DFT results

low-density a-InGaZnO4 (5.53 g/cm³) with interstitial F, Fermi level at the conduction band edge, relative to ½F2 | HISS (remark: a learned potential made the glass; not checked against measurements) | standard deviation over sites of the formation energy (charge -1) 0.38 eV